DFT results

1. tetragonal BaTiO3(100) covered by monoclinic Ba2ZnO3(001): r²SCAN+rVV10 work of separation 2.44 J/m², shortest distance across 1.82 Å, interface dipole -2.80 eV
2. 4H SiC(10-10) covered by MAX-phase Ti2GaN(0001): r²SCAN+rVV10 shortest distance across 2.08 Å, interface dipole 0.220 eV
3. hexagonal CaAgAs(0001) covered by orthorhombic Mo2C(101): r²SCAN+rVV10 shortest distance across 2.34 Å, interface dipole 1.74 eV
4. hexagonal MoSe2(0001) covered by cubic ZnSe(110): r²SCAN+rVV10 work of separation 0.242 J/m², shortest distance across 3.54 Å, interface dipole 0.0153 eV
5. rhombohedral Al2O3(01-12) covered by wolframite-type InNbO4(010): r²SCAN+rVV10 work of separation 2.34 J/m², shortest distance across 1.88 Å, interface dipole -0.692 eV
6. 2D heterostructure MoTe2/SnSe2: HSE06 with r²SCAN's spin-orbit shift (remark: unreliable, as it has next to no gap) theoretical lower sheet's gap 1.45 eV, theoretical upper sheet's gap 1.37 eV
7. Fd-3m CoAl2O4(110) on Fd-3m Ge(110), fit 2: r²SCAN+rVV10 with HSE06 band edges valence offset (film less substrate) -2.77 eV, conduction offset (film less substrate) 1.65 eV
8. 2D heterostructure ZrS2/WSSe: r²SCAN+rVV10 with HSE06 band edges (remark: this method failed a lab check: barrier for holes) hole barrier from the lower sheet into the upper 1.71 eV